Calculated properties

Calculations on Br_i in tantalum nitride (space group P-62m) (Br_N plus the kicked-out N atom, p_Br2 = 1 bar, competing compounds not considered) with RPBE on rescaled r²SCAN geometries (remark: not checked against measurements; the small cell strains the interstitial, raising its energy) yield a log10 of the solubility in Br atoms per host atom (100 °C) of -128.1, a log10 of the solubility in Br atoms per host atom (400 °C) of -73.4 and a log10 of the solubility in Br atoms per host atom (800 °C) of -48.0.
With PBEsol on rescaled RPBE geometries, we obtain for Br trapped at a vacancy in Ni (space group Fm-3m) (ferromagnetic, vacancies in equilibrium, under 1 bar each of HBr and H2, if no compound forms) (remark: not checked against measurements) a log10 of the solubility in Br atoms per host atom (100 °C) of -40.6, a log10 of the solubility in Br atoms per host atom (400 °C) of -24.3 and a log10 of the solubility in Br atoms per host atom (800 °C) of -16.7.
Calculations on Br_i in trinickel silicide (space group Pm-3m) (kick-out configuration with Br on the Si site, in equilibrium with 1 bar HBr and 1 bar H2, provided no compound precipitates) with RPBE on rescaled r²SCAN geometries (remark: not checked against measurements; the small cell strains the interstitial, raising its energy) yield a log10 of the solubility in Br atoms per host atom (100 °C) of -108.2, a log10 of the solubility in Br atoms per host atom (400 °C) of -61.8 and a log10 of the solubility in Br atoms per host atom (800 °C) of -40.2.
Calculations on Br_i in dititanium nitride (space group P42/mnm) (p(Br2) = 1 bar, compound formation neglected) with r²SCAN+rVV10 on rescaled r²SCAN geometries (remark: not checked against measurements) yield a log10 of the solubility in Br atoms per host atom (100 °C) of -54.8, a log10 of the solubility in Br atoms per host atom (400 °C) of -32.5 and a log10 of the solubility in Br atoms per host atom (800 °C) of -22.1.